DFT results

Calculations on a neutral K-site vacancy (VK) (site 2 of 2) in FeTa2K3O9 (#164) (30-atom cell) with GAM yield a calculated E_LUMO − E_HOMO of 0.000 eV.